Calculated properties

DFT (r2SCAN) gives Zr2RhAu (space group P4/mmm, no. 123) a wavelength of the dip in reflectivity of 420 nm and a R_min at the reflectivity dip of 35 %.

DFT (r2SCAN) gives Y3Rh2IrSn3 (space group P-62m) a wavelength of the dip in reflectivity of 680 nm and a R_min at the reflectivity dip of 42 %.

DFT (r2SCAN) predicts that Ca2Au3Zn (space group Cm, no. 8) has a wavelength of the dip in reflectivity of 590 nm and a R_min at the reflectivity dip of 49 %.

DFT (r2SCAN) predicts that CeCuGe (space group P63/mmc) has a wavelength of the dip in reflectivity of 410 nm and a R_min at the reflectivity dip of 36 %.

DFT (r2SCAN) gives Sr2GeSi2 (space group C2/m, no. 12) a wavelength of the dip in reflectivity of 620 nm and a R_min at the reflectivity dip of 40 %.

DFT (r2SCAN) predicts that Sc8SbAs3Te4 (space group R-3m, no. 166) has a wavelength of the dip in reflectivity of 490 nm and a R_min at the reflectivity dip of 32 %.

DFT (r2SCAN) predicts that Nb2CrRh (space group P4/mmm, no. 123) has a wavelength of the dip in reflectivity of 430 nm and a R_min at the reflectivity dip of 54 %.

DFT (r2SCAN) predicts that Ti2WZn (space group P4/mmm) has a wavelength of the dip in reflectivity of 550 nm and a R_min at the reflectivity dip of 50 %.

DFT (r2SCAN) gives Sc2RhGa8 (space group P4/mmm, no. 123) a wavelength of the dip in reflectivity of 740 nm and a R_min at the reflectivity dip of 59 %.

DFT (r2SCAN) gives Fe2IrAl (space group F-43m, no. 216) a wavelength of the dip in reflectivity of 430 nm and a R_min at the reflectivity dip of 44 %.

DFT (r2SCAN) predicts that Y2AgAl8 (space group P4/mmm, no. 123) has a wavelength of the dip in reflectivity of 660 nm and a R_min at the reflectivity dip of 53 %.

DFT (r2SCAN) gives Ir4PdGa5 (space group P4/mmm, no. 123) a wavelength of the dip in reflectivity of 410 nm and a R_min at the reflectivity dip of 39 %.

DFT (r2SCAN) predicts that Sc2ZnSn2 (space group P4/mbm, no. 127) has a wavelength of the dip in reflectivity of 720 nm and a R_min at the reflectivity dip of 50 %.

DFT (r2SCAN) predicts that La2Pd6Si3 (space group P-62m, no. 189) has a wavelength of the dip in reflectivity of 580 nm and a R_min at the reflectivity dip of 51 %.

DFT (r2SCAN) predicts that Ba2RhIrZn6 (space group R-3m) has a wavelength of the dip in reflectivity of 440 nm and a R_min at the reflectivity dip of 34 %.

DFT (r2SCAN) predicts that Fe2ZnGa (space group P4/mmm, no. 123) has a wavelength of the dip in reflectivity of 560 nm and a R_min at the reflectivity dip of 48 %.

DFT (r2SCAN) predicts that V2RuB2 (space group P4/mbm) has a wavelength of the dip in reflectivity of 600 nm and a R_min at the reflectivity dip of 53 %.

DFT (r2SCAN) predicts that La5ScAg6 (space group Immm, no. 71) has a wavelength of the dip in reflectivity of 570 nm and a R_min at the reflectivity dip of 47 %.

DFT (r2SCAN) predicts that Zr4BiSbP2 (space group P-6m2, no. 187) has a wavelength of the dip in reflectivity of 470 nm and a R_min at the reflectivity dip of 44 %.

DFT (r2SCAN) gives Ti4Rh7Ge6 (space group Im-3m, no. 229) a wavelength of the dip in reflectivity of 530 nm and a R_min at the reflectivity dip of 52 %.

DFT (r2SCAN) gives ScMnCoP2 (space group I-4m2, no. 119) a wavelength of the dip in reflectivity of 670 nm and a R_min at the reflectivity dip of 40 %.

DFT (r2SCAN) predicts that Mg3Au4Al7 (space group C2/m) has a wavelength of the dip in reflectivity of 600 nm and a R_min at the reflectivity dip of 67 %.

DFT (r2SCAN) gives Sc8CN3S3 (space group R-3m) a wavelength of the dip in reflectivity of 410 nm and a R_min at the reflectivity dip of 21 %.

DFT (r2SCAN) gives LaPd (space group Pnma, no. 62) a wavelength of the dip in reflectivity of 460 nm and a R_min at the reflectivity dip of 40 %.